First-principles data

2H-MoTe2 (space group P63/mmc), at 600 K by r2SCAN+rVV10 → median speed (heat carriers along the best direction) 1.9 km/s, median lifetime (heat carriers along the best direction) 17 ps
RbGdTe4 (space group P4/nbm) by r2SCAN+rVV10 → net moment 0.00 μB per atom
Sr2In2O5 (space group C2/m), at 300 K by DFT (r2SCAN) → lattice thermal conductivity (a) 6.0 W/(m K), lattice thermal conductivity (b) 5.9 W/(m K), lattice thermal conductivity (c) 4.6 W/(m K)
orthorhombic SrNb8O14 (space group Pbam, orthorhombic), 600 K by DFT (r2SCAN) → frequency below which heat is carried (50%) 75 cm-1, frequency below which heat is carried (90%) 246 cm-1
monoclinic BaMg3Sn2 (space group C2/m, monoclinic) by HSE06+SOC → undoped conductivity over relaxation time (third, 300 K) 41 ×10¹⁸ per Ω m s, undoped conductivity over relaxation time (third, 600 K) 46 ×10¹⁸ per Ω m s, undoped conductivity over relaxation time (third, 900 K) 46 ×10¹⁸ per Ω m s
monoclinic Ga2Si2O7 (space group P2_1/c, monoclinic) by DFT (r2SCAN) → rms displacement at 298 K (Ga, a) 0.073 Å, rms displacement at 298 K (Ga, b) 0.066 Å, rms displacement at 298 K (Ga, c) 0.067 Å, rms displacement at 298 K (Si, a) 0.061 Å, rms displacement at 298 K (Si, b) 0.061 Å, rms displacement at 298 K (Si, c) 0.066 Å
monoclinic CaAsP (space group C2, monoclinic), 600 K by DFT (r2SCAN) → lattice thermal conductivity 1.8 W/(m K), isotopically pure lattice thermal conductivity 1.8 W/(m K), lattice thermal conductivity in 100 nm grains 1.5 W/(m K), lattice thermal diffusivity 1.0 mm²/s, isochoric heat capacity 1.77 MJ/(m³ K), heat capacity weighted anharmonic linewidth percent of frequency 4.1
Ag2Ga2Te3Se (space group C2) by r2SCAN+rVV10 → mean phonon frequency (Ag) 79 cm-1, mean phonon frequency (Ga) 164 cm-1, mean phonon frequency (Te) 114 cm-1, mean phonon frequency (Se) 150 cm-1
monoclinic La2ScRhO6 (space group P2_1/c, monoclinic) by DFT (r2SCAN) → highest polar longitudinal frequency 667 cm-1
CsAlO2 (space group Fd-3m), electrons by r2SCAN+SOC → highest power factor over relaxation time (with a coefficient of at least 100 microvolt per K, 300 K) 2.5 ×10¹⁰ W/(m K² s)
tetragonal CrZrF6 (space group I4/mmm, tetragonal) by r2SCAN+U (remark: has imaginary modes) → most imaginary phonon frequency -24 cm-1, highest phonon frequency 652 cm-1, highest longitudinal phonon frequency at gamma 652 cm-1
half-Heusler TbNiSb (space group F-43m, cubic) by hybrid DFT (HSE06) → electronic permittivity 15.3, refractive index 3.91, birefringence 0.000, reflectance below the gap 0.351, electronic polarisability 12.5 Å³ per formula unit